Simulation summary

| compound | space group | method | modulus of rigidity [GPa] | Young's modulus of elasticity [GPa] |
|---|---|---|---|---|
| ErGeH | Cmcm, No. 63 | r2SCAN+rVV10 | 57 | 143 |